DFT results

According to r²SCAN linear response, FeNi4 [I4/m] (transition: Curie) has a mean-field TC from linear-response exchange parameters of 1545 K, a Curie-Weiss temperature from linear response of 1545 K, a linear-response magnon bandwidth W of 175 meV and a linear-response spin-wave stiffness constant of 504 meV Å².